* extra carbon atom in an interstitial position near the Al2O3/SiC(0001) boundary (4H polytype), 1.1 Å inside the a-Al2O3 layer, measured from interface 1 with the Si-face (0001) of 4H-SiC, charge +2: bonded to 1 Al + 2 O, charge -2: bonded to 3 Al + 1 O: HISS (remark: one site in one model; includes a wider rearrangement of the stack; the same calculation in HSE06 missed its lab check) effective correlation energy U (negative for negative-U behavior), charge state +1 0.02 eV
* Ti(CH3CH(CH2)O)(CH3CH(CH3)O)3 adsorbed on Si/Ti-terminated C54-TiSi2(131) (axes a < b < c): RPBE//rev-vdW-DF2 (remark: the same calculation in rev-vdW-DF2 missed its lab check) formation energy taking Ti(s), CH4(g), H2O(g) and H2(g) as the reference states 6.39 eV